tetragonal CdAg2Li in P4/mmm, No. 123, (1 1 0) slab, t_film = 6.8 Å | DFT (PBEsol) | density of states within about 0.2 eV of the Fermi level: 0.380 states/eV per atom
hexagonal yttrium monotelluride in P63/mmc, No. 194 | DFT (PBE) | energy of formation: -1.3 eV per atom
hexagonal GaLuO3 in P63/mmc, No. 194 | DFT (PBE) (remark: doubtful: it includes the strain energy of another functional's geometry) | energy of formation: -2.6 eV per atom
GaAl3 in Cmmm | DFT-LDA | calculated band gap: 0.0 eV
trigonal ordered ZnS0.5Se0.5 in P3m1, No. 156, (11-20) slab, t_film = 3.8 Å | DFT-LDA | mean distance to the nearest neighbour: 2.256 Å | distance between the film's outermost nuclei: 2.470 Å | shortest distance between two atoms: 2.207 Å
orthorhombic GeSi5 in Imm2, No. 44, (1 0 0) slab, H-passivated thin film, t = 5.8 Å | HSE06@PBE | ionization potential: 5.2 eV
orthorhombic dilead trioxide in Cmcm, No. 63, (0 1 0) slab, t_film = 16.6 Å | DFT (PBEsol) | electron affinity: 4.2 eV
monoclinic Sn3HfGe2Si2O16 in C2, No. 5 | DFT (PBEsol) | density: 6.829 g/cm³ | mean distance to the nearest neighbour: 1.786 Å | lattice constant a: 6.731 Å | lattice constant b: 10.65 Å | lattice constant c: 6.731 Å | β of the conventional cell: 90.03 °
rhombohedral ordered In0.5Al0.5P0.5Sb0.5 in R3m, No. 160, neutral indium-on-aluminum antisite defect, periodic cell with 28 atoms | DFT-LDA | mean outward shift of the defect site's first shell of neighbours: 0.138 Å | largest shift of a host atom: 0.158 Å
Hf4CN in Cmmm | r2SCAN+rVV10 | density of states within about 0.2 eV of the Fermi level: 0.408 states/eV per atom
tetragonal ZnPtY2 in P4/mmm, No. 123, (1 1 0) slab, t_film = 5.0 Å | DFT (PBEsol) (remark: doubtful: it includes the strain energy of another functional's geometry) | surface energy: 1.2 J/m²
trigonal ordered Mg0.5Zn0.5O in P3m1, No. 156 | MACE-MPA-0 (machine-learned potential) | shear modulus (Hill average): 43.36 GPa | Young's modulus (Hill average): 116.7 GPa | elastic constant C11: 194.4 GPa | elastic constant C12: 106.6 GPa | elastic constant C13: 90.54 GPa | elastic constant C33: 174.0 GPa
corundum-type indium sesquioxide in R-3c, No. 167, (0001) slab, t_film = 7.4 Å | RPBE | calculated smallest direct gap: 1.626 eV [observed: bulk In2O3 (Ia-3): band gap 2.6 eV]
trigonal ordered WS1.75Se0.25 in P3m1, No. 156, chlorine-on-sulfur substitution (site 2 of 7), 14.3% Cl doping | optB88-vdW | calculated gap between filled and empty levels: 0.000 eV
romarchite (stannous oxide), free-standing 2D crystal, 5-layer slab | PBE+D3 | ionization potential: 4.2 eV [observed: SnO (P4/nmm): ionisation energy 4.65 eV (film, p-type, measured in air, photoelectron spectroscopy in air)]
Ag in Fm-3m, (001) surface, 8.1 Å film | r2SCAN meta-GGA | surface energy: 1.0 J/m² [observed: Ag (Fm-3m): mean surface energy 1.14 J/m² (crystal-vapour)]